polar o-ZrO₂ with 6.25% of the cations replaced by Ce, clamped to the polar phase's (001) plane at +1% biaxial strain, in its own lowest orientation, one quasi-random Zr30Ce2O64 cell by r²SCAN+rVV10 => mean Bader charge of Ce 2.41 e, mean Bader charge of Zr 2.69 e, mean Bader charge of O -1.34 e
antipolar orthorhombic Pbca HfO₂ with a cerium cation fraction of 6.25%, clamped to the polar phase's (111) plane at -3% biaxial strain, in its own lowest orientation, one quasi-random Hf30Ce2O64 cell by r²SCAN+rVV10 => mean Bader charge of Ce 2.40 e, mean Bader charge of Hf 2.72 e, mean Bader charge of O -1.35 e
polar o-HfO₂ with 12.5% of the cations replaced by Ce, (111) film at -2% biaxial strain, one quasi-random Hf28Ce4O64 cell by r²SCAN+rVV10 => mean Bader charge of Ce 2.41 e, mean Bader charge of Hf 2.73 e, mean Bader charge of O -1.34 e
polar o-Hf₀.₅Zr₀.₅O₂ with 6.25% of the cations replaced by Ce, (001) film at +2% biaxial strain, one quasi-random Hf15Zr15Ce2O64 cell by r²SCAN+rVV10 => mean Bader charge of Ce 2.42 e, mean Bader charge of Hf 2.73 e, mean Bader charge of Zr 2.69 e, mean Bader charge of O -1.35 e
polar orthorhombic (Pca21) ZrO2 with Ce on 12.5% of the cation sites, with the dopants filling adjacent cation planes in turn, normal to the polar phase's a axis, stress-free, Zr28Ce4O64 cell by r²SCAN+rVV10 => mean Bader charge of Ce 2.41 e, mean Bader charge of Zr 2.69 e, mean Bader charge of O -1.33 e
tetragonal (P42/nmc) HfO2 with Ce on 25% of the cation sites, stress-free, one quasi-random Hf24Ce8O64 cell by r²SCAN+rVV10 (remark: the tetragonal cell is distorted, and is tetragonal only on average) => mean Bader charge of Ce 2.42 e, mean Bader charge of Hf 2.73 e, mean Bader charge of O -1.33 e